DFT results

Crystal, Space group, Case, Theory, Remark, Result
Y2InGaAl2N6, P1, -, DFT-PBE, -, hole mass (harmonic mean over directions) 1.563 m_e; shear modulus (Hill average) 58.61 GPa; Young's modulus (Hill average) 155.1 GPa; highest zone-centre vibration of the computed cell 677.6 cm⁻¹; energy of mixing from YGaAlN3 and YInAlN3 in the Cm structure -1.492 meV/atom; Poisson's ratio (Hill average) 0.323
Mg3Zn3Te5Se, P31m, -, AM05, -, hole mass (harmonic mean over directions) 0.369 m_e; energy of mixing from MgZnTe2 and MgZnSe2 in the P3m1 structure 20.67 meV/atom
Mg2TiSnO6, "R3, rhombohedral", -, DFT-PBE, -, hole mass (harmonic mean over directions) 1.596 m_e
Ge3Sb2S3Te3, Cm, -, DFT (r2SCAN), -, hole mass (harmonic mean over directions) 0.159 m_e
BiAsS2I2, "Pmc2_1, orthorhombic", -, PBE+D3, -, hole mass (harmonic mean over directions) 0.606 m_e
calcium zirconium trioxide, "P3m1, trigonal", -, DFT (LDA), doubtful, hole mass (harmonic mean over directions) 2.696 m_e
WMo3S8, Cm, "sheet, 2 layers", PBE+D3(BJ), -, hole mass (harmonic mean over directions) 0.962 m_e
Sn2GeSiO8, "C2, monoclinic", -, DFT-PBEsol, -, hole mass (harmonic mean over directions) 4.224 m_e
SnSi5C6, "Cm, monoclinic", -, GFN1-xTB (tight binding), -, hole mass (harmonic mean over directions) 0.898 m_e
NaLiCo2O4, "C2/m, monoclinic", -, DFT-PBE, doubtful, hole mass (harmonic mean over directions) 4.445 m_e
ordered Ga0.2Al0.8As, "Imm2, orthorhombic", -, AM05, -, hole mass (harmonic mean over directions) 0.192 m_e
Pb3CdTe4, "C2/m, monoclinic", -, DFT-PBEsol, doubtful: the gap is so narrow that the bands may be inverted, hole mass (harmonic mean over directions) 0.137 m_e
ordered In0.5Ga0.5Se, "P6_3mc, hexagonal", -, optB86b-vdW, -, hole mass (harmonic mean over directions) 0.118 m_e
SrPbHfTiO6, "I-4, tetragonal", -, MS2, doubtful, hole mass (harmonic mean over directions) 1.242 m_e
Ge3Si3N8, Imm2, -, DFT-PBEsol, -, hole mass (harmonic mean over directions) 0.748 m_e
Mg2Ti3SnO10, Cm, -, DFT (r2SCAN), doubtful, hole mass (harmonic mean over directions) 1.191 m_e
Mg3Zn3Al4N8, "C2, monoclinic", -, DFT (r2SCAN), doubtful, hole mass (harmonic mean over directions) 1.163 m_e
InGaSSe, "R3m, rhombohedral", -, r2SCAN+D3(BJ), -, hole mass (harmonic mean over directions) 0.332 m_e
Hf3Se5Te, "R3, rhombohedral", "ultrathin sheet, 2L", PBE+D3(BJ), doubtful: the gap is so narrow that the bands may be inverted, hole mass (harmonic mean over directions) 0.166 m_e
TlInTe5, "I-4, tetragonal", -, PBE+D3(BJ), -, hole mass (harmonic mean over directions) 0.240 m_e; shear modulus (Hill average) 15.27 GPa; Young's modulus (Hill average) 37.14 GPa; highest zone-centre vibration of the computed cell 176.6 cm⁻¹; energy of mixing from In2Te5 and Tl2Te5 in the I4/m structure 1.068 meV/atom; Poisson's ratio (Hill average) 0.216
Sb2S3, R-3m, -, SCAN, -, hole mass (harmonic mean over directions) 0.244 m_e
ordered Sc0.5In0.5N, "P2/m, monoclinic", -, TPSS, -, hole mass (harmonic mean over directions) 0.606 m_e
InAlS3, "R32, rhombohedral", -, DFT (LDA), -, hole mass (harmonic mean over directions) 0.632 m_e; shear modulus (Hill average) 38.42 GPa; Young's modulus (Hill average) 101.6 GPa; elastic constant C11 157.9 GPa; elastic constant C12 80.10 GPa; elastic constant C13 58.98 GPa
Sr2ZrSnO6, "P4/mbm, tetragonal", -, SCAN, doubtful, hole mass (harmonic mean over directions) 2.288 m_e